Computed values

[DFT (PBEsol)] LiCuHgI4 (P222) (remark: doubtful): electron band mass = 0.20 mₑ
[GLLB-SC] Mg3CdH5F3 (Amm2): electron band mass = 0.59 mₑ
[r2SCAN meta-GGA] ZrHfTiGeO8 (Pm): electron band mass = 1.70 mₑ
[DFT-LDA] Ge4SSeTe2 (Pm) (remark: doubtful: the gap is so narrow that the bands may be inverted): electron band mass = 0.18 mₑ
[r2SCAN meta-GGA] HfSSe (P3m1), sheet, 2 layers: electron band mass = 0.40 mₑ
[r²SCAN+D3(BJ)-ATM] Ga4TeSe2S (Cm): electron band mass = 0.19 mₑ
[r2SCAN meta-GGA] Li2BrCl (P4/mmm): electron band mass = 0.41 mₑ
[DFT (PBEsol)] Cu2InAlO4 (C2/m): electron band mass = 0.53 mₑ
[PBE+D3(BJ)] Mg4H2O5 (P-3m1), sheet, N = 2 layers: electron band mass = 0.91 mₑ
[rVV10] rucklidgeite (PbBi2Te4), sheet, 1 monolayer: electron band mass = 0.09 mₑ
[r2SCAN meta-GGA] InGaAl10As12 (Amm2) (remark: doubtful): electron band mass = 0.33 mₑ
[RPBE] TaNbN2 (Pc) (remark: doubtful): electron band mass = 0.51 mₑ
[r2SCAN meta-GGA] Cd2HgSeTe2 (P3m1): electron band mass = 0.04 mₑ
[DFT-LDA] CdHg3I3Br5 (Pmm2): electron band mass = 0.19 mₑ
[revPBE] YInScAlN4 (P2/m) (remark: doubtful): electron band mass = 0.50 mₑ
[DFT (PBEsol)] CdZn3S3O (Amm2) (remark: doubtful: the gap is so narrow that the bands may be inverted): electron band mass = 0.12 mₑ
[DFT (PBE)] YZnSiN3 (Cc): electron band mass = 0.64 mₑ
[DFT-LDA] TiBr4 (C2/c): electron band mass = 2.73 mₑ
[r²SCAN+D3(BJ)] β-GaS (P63/mmc), sheet, 2 layers: electron band mass = 0.51 mₑ
[DFT-LDA] Ga2SeS (P6_3mc), sheet, N = 2 layers: electron band mass = 0.17 mₑ
[PBE+D3(BJ)] WMoS2Se2 (Cm), sheet, 1 layer (remark: doubtful): electron band mass = 0.58 mₑ
[DFT (PBEsol)] Ti4Pt4SiGe3 (P-43m): electron band mass = 0.55 mₑ
[optB86b-vdW] brucite MgH2O2, sheet, N = 2 layers: electron band mass = 0.84 mₑ
[PBE+D3(BJ)] MgGeBr6 (R3), sheet, 1 monolayer (remark: doubtful): electron band mass = 1.00 mₑ
[r2SCAN meta-GGA] CaPbTi2O6 (Pmm2) (remark: doubtful): electron band mass = 0.88 mₑ
[DFT (PBEsol)] SnSi4GeN8 (Pm): electron band mass = 0.44 mₑ
[DFT (PBEsol)] ZrSi2N4 (P2_1/m) (remark: doubtful): electron band mass = 1.59 mₑ
[DFT (PBE)] beta-quartz GeO2 (P6_222): electron band mass = 0.38 mₑ
[DFT (PBEsol)] Hg2Zn3S4Se (R3m): electron band mass = 0.06 mₑ
[DFT-LDA] WMoTe4 (Pmma), sheet, 3 layers (remark: doubtful): electron band mass = 0.59 mₑ
[DFT (PBE)] NaLiSi4N6 (Cm): electron band mass = 0.47 mₑ
[DFT-LDA] ScCl3 (R-3), sheet, 1 monolayer: electron band mass = 2.07 mₑ